Computed values

Y on amorphous Al2O3 was studied in r2SCAN with HSE06 band edges (remark: a learned potential made the glass; doubtful), where its p-type Schottky barrier height equals 4.894 eV.
a largely disordered PtZr electrode on amorphous HfO2, interfacial oxygen 4.5 nm⁻² was studied in r2SCAN with HSE06 band edges (remark: a learned potential made the glass; doubtful), where its p-type Schottky barrier height equals 4.171 eV.
a crystalline Mo3TaN4 electrode on amorphous Al2O3 was studied in r2SCAN with HSE06 band edges (remark: a learned potential made the glass; doubtful), where its p-type Schottky barrier height equals 4.609 eV.
a crystalline HfTiN2 electrode on amorphous HfSiO4, interfacial oxygen 4.5 nm⁻² was studied in r2SCAN with HSE06 band edges (remark: a learned potential made the glass; doubtful), where its p-type Schottky barrier height equals 3.915 eV.
Within r2SCAN with hybrid band edges, the amorphous Hf0.9Mg0.1O1.9/4H-SiC interface (remark: a learned potential made the glass) is found to have a valence-edge offset (barrier for holes) of 2.107 eV.
cubic TiW(100) [bcc (100)] on top of orthorhombic BiF3(010) was studied in r2SCAN+rVV10 with HSE06 band edges (remark: this method failed a lab check: a barrier's change between two metals on one substrate), where its p-type Schottky barrier height equals 4.66 eV.
largely disordered Ca3Y on amorphous Al2O3 with 4.5 O/nm² between them was studied in r2SCAN with HSE06 band edges (remark: a learned potential made the glass; doubtful), where its p-type Schottky barrier height equals 5.26 eV.
Within r2SCAN+rVV10 with HSE06 band edges, the CoSi2(110)/single-layer PbI2 contact (remark: this method failed a lab check: a barrier's change between two contacts, against spectra) is found to have a p-type Schottky barrier height of 2.071 eV.